When Y<sub>6</sub>Ir<sub>5</sub> (013) [Immm] is calculated with r2SCAN, the surface energy is 1.4 J/m².
When the (112) surface of Ag8Al3 [C2/m] is calculated with r2SCAN, the surface energy is 1.0 J/m².
When Lu<sub>2</sub>CoAl<sub>3</sub> (21-30) [P6<sub>3</sub>/mmc] is calculated with r2SCAN, the surface energy is 1.6 J/m².
We ran r2SCAN+rVV10 on the (100) surface of ScIrGe [Pnma] and found that its surface energy is 2.1 J/m².
When the (311) surface of Sc3Ir5Si2 [P4/mbm] is calculated with r2SCAN, the surface energy is 1.9 J/m².
We ran r2SCAN on MoZn<sub>5</sub> (101) [Immm] and found that its surface energy is 1.7 J/m².
We ran r2SCAN+rVV10 on MgAu<sub>2</sub>Ga (10-10) [P6<sub>3</sub>/mmc] and found that its surface energy is 1.3 J/m².
We ran r2SCAN+U on Cu<sub>2</sub>Mn(AsO<sub>4</sub>)<sub>2</sub> (101) [P-1] and found that its surface energy is 0.5 J/m².